Calculated properties

We ran DFT-HSE06 on rhodium at the indium position in c-In$_2$O$_3$ (charge +2, spin 1, on the In site with 6 O at a mean 2.18 Å, about Ci symmetry, nucleus: Rh with 6 O at 1.87 to 2.03 Å, part of the defect and with the most spin) (remark: transition-metal guests' couplings missed their lab check; the orbital term is left out, and may be large) and found that its isotropic ¹⁰³Rh hyperfine coupling a is 34.8 MHz and its axial ¹⁰³Rh hyperfine coupling b (A∥ = a + 2b) is -10.4 MHz.